Calculated properties

[r²SCAN] NaCuF3 (space group P21/c), (001) surface, ending in Na over F: on-site magnetic moment μ of the outermost Cu atoms = 0.72 Bohr magnetons
[HSE] 4H-silicon carbide, carbon-oxygen pair (C_Si–O_C): (+2/+1) double donor level above the valence band = 1.30 eV, (+2/+1) double donor level below the conduction band = 1.84 eV, (+1/0) donor level above the valence band = 2.52 eV, (+1/0) donor level below the conduction band = 0.62 eV
[RPA+ on HSE06's orbitals] zinc telluride (ZnTe), interstitial potassium diffusion, q=+1 (remark: The lowest form's or the saddle's largest moves, in the smaller cell and then in HSE06, add up to over 0.8 Å, so HSE06's value is less sure; this method missed its lab check): 3D migration barrier = 1.10 eV
[r²SCAN] (100)-oriented NbIr surface (space group Pmma, #51), terminated by NbIr over NbIr: Nb surface-atom displacement along the outward normal, referenced to the slab center = 0.13 angstrom, Ir surface-atom displacement along the outward normal, referenced to the slab center = -0.17 angstrom